{"formula": "Sn2Sb3As3", "sg": "Fmm2", "xc": "BEEF-vdW", "remark": "doubtful: the cell and its end members may not have kept one structure", "energy relative to the composition-weighted average of SnSb3 and SnAs3 in their Pmm2 forms [meV/atom]": -16.74}